First-principles data

We ran r2SCAN on zinc blende ZnO with Na on 16.7% of the cation sites and Ga on 16.7% of the cation sites (stress-free, one quasi-random Zn32Na8Ga8O48 cell) (remark: not checked against measurements) and found that its relative energy with respect to the wurtzite phase is 3.3 meV per formula unit.